Computed values

r2SCAN gives Ta5 Ti1 (C2/m) a density of states within about 0.2 eV of the Fermi level of 1.427 states/eV per atom. MACE-MPA-0 (machine-learned potential) gives Lu6TaO12 (R-3) a volume of 13 Å³ per atom. HSE06 gives Cu2WBr6 (R-3) a largest spin moment on one atom of 1.562 μB. HSE06 gives ordered FeSn₀.₅Ge₀.₅ (Fm3̄m) (remark: doubtful: it includes the strain energy of another functional's geometry) an energy of formation of 0.9 eV per atom. HSE06 predicts that Au3 In3 Pd2 (P6̄2m) has an elastic constant C33 of 127.3 GPa, an elastic constant C44 of 49.43 GPa, a Poisson's ratio (Hill average) of 0.345, a longitudinal speed of sound in a polycrystal of 3.627 km/s, a transverse speed of sound in a polycrystal of 1.766 km/s and an elastic Debye temperature of 223.7 K. PBEsol predicts that C2 Cs1 Cu1 (P4/mmm) has an elastic constant C33 of 288.0 GPa, an elastic constant C44 of 0.83 GPa and a Poisson's ratio (Hill average) of 0.308. r2SCAN predicts that Ba4 Ge1 S4 Se4 Si1 (Pm) (+1.5% [010] uniaxial strain, lateral dimensions fixed) (remark: without LO-TO splitting) has a top optical phonon of 514 cm⁻¹. r2SCAN gives Al1 Ga1 In1 N5 Sc2 (Cm) a mean electronic relative permittivity of 7.566 and a long-wavelength refractive index (mean over directions) of 2.751.